- Σ11 (113)[1-10] symmetric tilt grain boundary of CaF2-structured CoSi2 with substitutional W on Co sites, solute coverage 1.07 atoms/nm²: PBEsol + Landauer transport (remark: the same calculation in r2SCAN missed its lab check on pure metals' clean boundaries; may not be converged) added area-specific resistance vs. the undoped boundary -0.21 fΩ m², RA 1.66 fΩ m², mean probability of electron backscattering at the interface 57.4 %, area-normalised Landauer conductance, G/A 0.3455 ×10¹⁵ S/m²
- interstitial O in a bcc Mo Σ27 (1 -4 1)/(-11 -4 5) asymmetric GB with 35.4° misorientation, 87 sites prescreened with a machine-learned potential, this one at rank 18 from the most stable, 0.79 solute atoms per square nanometre: LAK + Landauer transport (remark: the same calculation in r2SCAN missed its lab check on pure metals' clean boundaries; the solute changed the boundary's structure) added area-specific resistance vs. the undoped boundary 0.128 fΩ m², RA 1.12 fΩ m², mean electron reflectivity seen from the (1 -4 1) grain 57.3 %, mean electron reflectivity seen from the (-11 -4 5) grain 56.5 %, area-normalised Landauer conductance, G/A 0.5063 ×10¹⁵ S/m²
- interstitial N at the Σ7 (321)[-111] symmetric tilt grain boundary in CsCl-type RuAl, solute coverage 3.0 atoms/nm²: LAK + Landauer transport (remark: the same calculation in r2SCAN missed its lab check on pure metals' clean boundaries; may not be converged) added area-specific resistance vs. the undoped boundary 0.14 fΩ m², RA 1.32 fΩ m², mean probability of electron backscattering at the interface 64.3 %, area-normalised Landauer conductance, G/A 0.4866 ×10¹⁵ S/m²
- interstitial oxygen impurity at the 31° asymmetrical (-5 -3 4)/(-3 2 1) boundary in CuAl2 (θ phase), 88 sites prescreened with a machine-learned potential, this one at rank 29 from the most stable, 0.91 solute atoms per square nanometre: r2SCAN + Landauer transport (remark: this method missed its lab check on pure metals' clean boundaries) added area-specific resistance vs. the undoped boundary 0.042 fΩ m², RA 1.04 fΩ m², mean electron reflectivity seen from the (-5 -3 4) grain 50.4 %, mean electron reflectivity seen from the (-3 2 1) grain 48.9 %, area-normalised Landauer conductance, G/A 0.4769 ×10¹⁵ S/m²
- Ni-site Al in the asymmetrical (1 -4 1)/(-11 -4 5) GB (Σ27, 35.4°) of NiAl with the CsCl structure, most stable configuration found, antisite areal density 3.83 nm⁻²: PBEsol + Landauer transport (remark: the same calculation in r2SCAN missed its lab check on pure metals' clean boundaries; includes any change in the boundary's own structure) added area-specific resistance vs. the undoped boundary 0.212 fΩ m²
- C-doped (21-31) twin boundary in hcp Ru, interstitial site, solute coverage 1.07 atoms/nm²: LAK + Landauer transport (remark: the same calculation in r2SCAN missed its lab check on pure metals' clean boundaries; may not be converged) added area-specific resistance vs. the undoped boundary -0.044 fΩ m², RA 0.734 fΩ m², mean probability of electron backscattering at the interface 52.7 %, area-normalised Landauer conductance, G/A 0.7185 ×10¹⁵ S/m²
- Ag at the Σ19 (331)[1-10] symmetric tilt grain boundary in fcc Cu, on Cu sites, solute coverage 0.9 atoms/nm²: r2SCAN + Landauer transport (remark: this method missed its lab check on pure metals' clean boundaries; may not be converged) added area-specific resistance vs. the undoped boundary 0.015 fΩ m², RA 0.270 fΩ m², mean probability of electron backscattering at the interface 23.8 %, area-normalised Landauer conductance, G/A 0.8812 ×10¹⁵ S/m²
- O_i in bcc W at the asymmetric Σ75 GB (3 -4 0)/(2 -11 10), 52.2°, 117 sites prescreened with a machine-learned potential, this one at rank 38 from the most stable, 0.66 solute atoms per square nanometre: LAK + Landauer transport (remark: the same calculation in r2SCAN missed its lab check on pure metals' clean boundaries) added area-specific resistance vs. the undoped boundary 0.040 fΩ m², RA 2.04 fΩ m², mean electron reflectivity seen from the (3 -4 0) grain 59.3 %, mean electron reflectivity seen from the (2 -11 10) grain 59.0 %, area-normalised Landauer conductance, G/A 0.2895 ×10¹⁵ S/m²
- Cu in fcc Ir (at the Σ3 (111)[1-10] coherent twin STGB), on Ir sites, solute coverage 3.12 atoms/nm²: r2SCAN + Landauer transport (remark: this method missed its lab check on pure metals' clean boundaries; may not be converged) added area-specific resistance vs. the undoped boundary 0.215 fΩ m², RA 0.313 fΩ m², mean probability of electron backscattering at the interface 37.2 %, area-normalised Landauer conductance, G/A 1.188 ×10¹⁵ S/m²
- Mn-for-Si substitution at the (011) twin boundary of C54-TiSi2, solute density 3.53 per nm², axis labels chosen so that a < b < c: PBEsol + Landauer transport (remark: the same calculation in r2SCAN missed its lab check on pure metals' clean boundaries; what a magnetic solute adds depends strongly on the functional; the functionals differ on the solute's moment; may not be converged) added area-specific resistance vs. the undoped boundary 1.05 fΩ m², RA 1.83 fΩ m², mean probability of electron backscattering at the interface 52.8 %, area-normalised Landauer conductance, G/A 0.2886 ×10¹⁵ S/m²
- Mg on the Ni site at the (110) twin boundary in MnP-type NiSi, solute coverage 2.94 atoms/nm²: LAK + Landauer transport (remark: the same calculation in r2SCAN missed its lab check on pure metals' clean boundaries; the solute changed the boundary's structure; may not be converged) added area-specific resistance vs. the undoped boundary 0.070 fΩ m², RA 1.26 fΩ m², mean probability of electron backscattering at the interface 43.0 %, area-normalised Landauer conductance, G/A 0.3414 ×10¹⁵ S/m²
- Sc substituting for Al at the asymmetric 35.4° grain boundary (1 -4 1)/(-11 -4 5) (Σ27) in L12 Al3Sc, most stable configuration found, antisite areal density 0.94 nm⁻²: LAK + Landauer transport (remark: the same calculation in r2SCAN missed its lab check on pure metals' clean boundaries; includes any change in the boundary's own structure) added area-specific resistance vs. the undoped boundary 0.024 fΩ m²